{"compound": "MgH2Se2O8", "space_group": "P2_1/c", "system": "for T = 300 K", "method": "DFT (r2SCAN)", "frequency ω at which the normalized cumulative κ_L of 100 nm grains reaches 50% [cm⁻¹]": 58}